First-principles data

Mo3ReS8 (Imm2), biaxially strained by -1.5% in the (010) plane, cell otherwise fixed by vdW-DF → density of states within about 0.4 eV of the Fermi level 0.256 states/eV per atom, energy relative to the unstrained cell 4.811 meV/atom, mean in-plane stress, positive in tension -2.753 GPa
GaAlP2 (Cm) by PBE → density 3.154 g/cm³, mean distance to the nearest neighbour 2.381 Å, lattice constant a 20.18 Å, lattice constant b 3.887 Å, lattice constant c 6.390 Å, β of the conventional cell 90.00 °
ZnSc2S2Se2 (Cmm2) by HSEsol → calculated band gap 2.83 eV
Ba4HfZrTi2O12 (I4/mmm) by PBEsol → lattice constant a 8.136 Å, lattice constant c 8.202 Å, density 6.771 g/cm³, mean distance to the nearest neighbour 2.176 Å, shortest distance from Zr to its first shell of neighbours 2.060 Å, longest distance from Zr to its first shell of neighbours 2.099 Å
ScTaFe3Pt3 (P-4m2), +1% biaxial strain in the (001) plane by PBE → density of states within about 0.2 eV of the Fermi level 0.620 states/eV per atom, spin polarisation near the Fermi level -85.28 %, largest spin moment on one atom 2.252 μB, energy relative to the unstrained cell 2.362 meV/atom, mean in-plane stress, positive in tension 2.420 GPa
WReS3Se, two-dimensional crystal, uniaxially strained in-plane by +3%, normal to a shortest lattice vector by MS2 → density of states within about 0.2 eV of the Fermi level 0.512 states/eV per atom
Ga2B2N3Sb (Pmm2) by rev-vdW-DF2 (remark: doubtful) → density of states within about 0.2 eV of the Fermi level 0.072 states/eV per atom
Sr3Zr2TiO9 (Cmmm) by PBEsol → volume 13.3 Å³ per atom
Nd2Os3Co2C4 (Pbam) by PBE → lattice constant a 9.658 Å, lattice constant b 10.81 Å, lattice constant c 3.188 Å
Pb3Sn2ZnS6 (P4mm) by HSEsol → calculated band gap 0.63 eV
Cu4Zn (P-6m2), +5.4% shear strain between [0001] and [11-20] by PET-OMAD-S (machine-learned potential) → energy relative to the unstrained cell 4.805 meV/atom, shear stress 2.416 GPa
BaSrZr2O6 (Imm2), at p = 16 GPa by PET-OMat-S (machine-learned potential) → volume 13.4 Å³ per atom
SbPF10 (P-1) by PBE+D3 → mean electron mass 1.25 electron masses
SbNbAs2Cl2 (P-6m2) by optB88-vdW → energy of formation -0.27 eV per atom
Li2Co3TaO8 (R-3m) by PBEsol → lattice constant a 5.770 Å, lattice constant c 13.87 Å, density 6.225 g/cm³, mean distance to the nearest neighbour 1.907 Å, shortest distance from O to its first shell of neighbours 1.895 Å, longest distance from O to its first shell of neighbours 1.997 Å
MgNb2Se6 (P42/mnm) by RPBE (remark: doubtful: it includes the strain energy of another functional's geometry) → energy of formation -0.58 eV per atom